Computed values

monoclinic hafnia, nearest-neighbor $\mathrm{Cu_{i}}$–$\mathrm{Sc_{Hf}}$ pair, charge -1, spin 1/2, about C1 symmetry, nucleus: O with 4 Hf at 2.09 to 2.30 Å and 1 Cu at 2.27 Å, 2.27 Å from the atom with the most spin
functional: r2SCAN on HSE06 geometries
remark: this charge is never the stable one
eQV_zz/h at the ¹⁷O nucleus: 1.14 MHz
Voronoi spin population of the atom: 0.076 electrons

sapphire (aluminum oxide), nearest-neighbor $\mathrm{Zn_{Al}}$–$\mathrm{Ga_{Al}}$ pair, charge 0, spin 1/2, about C1 symmetry, nucleus: O with 2 Al at 1.81 to 1.89 Å, 1 Zn at 1.91 Å and 1 Ga at 2.01 Å, 4.1 Å from the atom with the most spin
functional: r2SCAN on HSE06 geometries
remark: HSE06, which gave the structure, may spread the hole too far
eQV_zz/h at the ¹⁷O nucleus: 2.58 MHz
Voronoi spin population of the atom: 0.089 electrons